According to OFR2, BaMoAsO6 (No. 163) has a magnetic moment per atom of 0.11 μ_B/atom.